Simulation summary

Task: estimate the LDA result for C2H12N12O4 (C2/c) (at 3 GPa).
Answer: CBM effective mass 8.16 mₑ

Task: estimate the HSE06 result for HgCaRb$_{2}$F$_{6}$ (Fm$\bar{3}$m, #225).
Answer: CBM effective mass 0.65 mₑ

Q: What does vdW-DF-C09 give for Al$_{2}$RuTi (F$\bar{4}$3m, #216) (biaxially strained by +2.25% in the (111) plane) (remark: doubtful: the gap is so narrow that the bands may be inverted)?
A: The CBM effective mass is 0.37 mₑ.

Q: What does r²SCAN give for Ga5Al3Sb8 (R3m)?
A: The CBM effective mass is 0.05 mₑ.

Q: What does r²SCAN+D3(BJ) give for C$_{2}$Cl$_{6}$Zn (P2$_{1}$/c, #14) (P = 2 GPa)?
A: The CBM effective mass is 1.15 mₑ.

Task: estimate the PBEsol+D3(BJ) result for C$_{17}$H$_{13}$F$_{3}$O$_{5}$S (P$\bar{1}$, #2) (remark: doubtful).
Answer: CBM effective mass 6.17 mₑ

Q: What does HSE06+D3(BJ) give for C6H4BCl3N2Se (C2/m) (at 3 GPa)?
A: The CBM effective mass is 2.17 mₑ.

Q: What does LDA+U give for AgLuS$_{2}$ (I4$_{1}$md, #109)?
A: The CBM effective mass is 0.23 mₑ.

Q: What does mBJ give for CaAl2ZrO6 (P4/mmm)?
A: The CBM effective mass is 0.80 mₑ.

Q: What does r²SCAN give for Pb$_{3}$P$_{2}$Se$_{6}$ (P$\bar{3}$, #147) (+2% uniaxial deformation along [1$\bar{1}$00], cell otherwise fixed)?
A: The CBM effective mass is 0.44 mₑ.

Task: estimate the PBEsol result for SrSbO$_{3}$ (C2/m, #12).
Answer: CBM effective mass 0.34 mₑ

Q: What does r²SCAN give for MgBaF$_{4}$ (Cmcm, #63)?
A: The CBM effective mass is 0.51 mₑ.

Task: estimate the HSE06 result for open-framework Si (Si24) (+0.8% uniaxial deformation along [001]).
Answer: CBM effective mass 0.29 mₑ
In experiments on unstrained Si (phase not stated), the electron mass is 0.19 m_e (light electrons (smaller of two masses)).

Q: What does LDA give for montroydite (HgO) (Pnma) (-2.4% biaxial strain in the (010) plane) (remark: doubtful: it relaxed to a cell whose proportions differ from the given one's by over 8%)?
A: The CBM effective mass is 0.53 mₑ.

Q: What does r²SCAN give for Ga$_{5}$NP$_{4}$ (Imm2, #44)?
A: The CBM effective mass is 0.13 mₑ.

Q: What does PBEsol give for SrCa2As2 (P-3m1)?
A: The CBM effective mass is 0.66 mₑ.